Calculated properties

HSE06 without dispersion (on r2SCAN+rVV10's structures) gives 1T-Sc2CCl2 (scheme: MBD-FI, parts: layers) an E_exf (HSE06, no dispersion) of -2.9 meV/Å^2.